HSE gives the CaScTaIr2 (100) surface in I-4m2 (6.5 Å film) an E_vac − EF of 3.71 eV. r²SCAN gives the La5FeAg2 (100) surface in Pbam (9.1 Å film) an E_vac − EF of 2.76 eV. HSE predicts that the LaYAgZn (110) surface in F-43m (10.3 Å film) has an E_vac − EF of 3.17 eV. GGA-PBEsol gives a (0001) film of NbNi3 (about 13 Å thick, with Ti for the outermost Nb) an E_vac − EF of 4.88 eV. r²SCAN gives the PtNi2Cu3 (010) surface in Cm (6.5 Å film) (remark: doubtful) an E_vac − EF of 4.54 eV. GGA-PBEsol predicts that the PuCu2Si2 (100) surface in I4/mmm (3.9 Å film) (remark: not the ground state) has an E_vac − EF of 4.08 eV. r²SCAN+rVV10 predicts that the ZrNbN (100) surface in P4/nmm (4.9 Å film) has an E_vac − EF of 3.27 eV. N12 predicts that the (010) surface of UReB4 in Cmmm (4.6 Å film) has an E_vac − EF of 2.96 eV. HSE predicts that the TaZn3 (0001) surface in P63/mmc (20.0 Å film) has an E_vac − EF of 4.24 eV. HSEsol+SOC predicts that the ZrWGe (001) surface in Pnma (12.4 Å film) has an E_vac − EF of 4.34 eV. HISS predicts that a thin film exposing the (10-10) face of HfNbCSn (about 8 Å thick) has an E_vac − EF of 3.87 eV. MS0 predicts that the MgSn2 (001) surface in C2/m (8.6 Å film) (remark: doubtful) has an E_vac − EF of 4.19 eV. HISS gives the (11-20) surface of Co5Pd in P-3m1 (7.6 Å film) (remark: doubtful: the run may have ended in a false, metastable or unconverged electronic or spin state) an E_vac − EF of 4.27 eV. r²SCAN+rVV10 gives the NbCoSi (001) surface in P4/nmm (18.5 Å film) an E_vac − EF of 3.40 eV. r²SCAN+rVV10 predicts that the Ti2WNi (110) surface in P4/mmm (8.8 Å film) has an E_vac − EF of 4.54 eV. r²SCAN predicts that the MgTi2Pt2 (100) surface in P4/mbm (3.8 Å film) has an E_vac − EF of 4.05 eV.